{"compound": "theta-Fe₄Al₁₃", "system": "(001) surface plane", "method": "r²SCAN", "γ_surf [J/m²]": 1.60}
{"compound": "defect chalcopyrite ZnGa2S4", "space_group": "I-4", "system": "(100) surface", "method": "r²SCAN", "γ_surf [J/m²]": 0.62}
{"compound": "TlLuS₂", "space_group": "R3̄m, no. 166", "method": "DD-r2SCANH with spin-orbit coupling", "offset of the lowest direct gap above the band gap computed with DD-r²SCANH [eV]": 1.56}
{"compound": "NdMg₄Ga₂", "space_group": "P4₂/mnm, no. 136", "method": "r²SCAN", "modulus of rigidity (G) [GPa]": 23, "elastic modulus [GPa]": 59}
{"compound": "TmZnGe", "space_group": "P6₃/mmc, no. 194", "method": "phonons alone in r2SCAN, at 300 K", "electron MFP at 300 K from r²SCAN [nm]": 15.4}
{"compound": "alpha-SnS", "experiment": "band gap 1.1 eV (herzenbergite, indirect)", "method": "optB86b-vdW", "calculated band gap E_g [eV]": 0.78}
{"compound": "Mg₂SeS", "space_group": "R3m, no. 160", "system": "(112̄0) surface plane", "method": "r2SCAN+rVV10", "valence band maximum below the vacuum level [eV]": 6.45}
{"compound": "Sm₃Co₂Ge₄", "space_group": "C2/m, no. 12", "method": "r²SCAN", "remark": "4f moments left out", "highest magnetic moment on any atom [μB]": 1.30, "magnetisation μ_0M [T]": 0.00, "abs(P(E_F)) [%]": 0.00, "FM stabilisation energy against the most favourable competing order [meV per magnetic atom]": -36}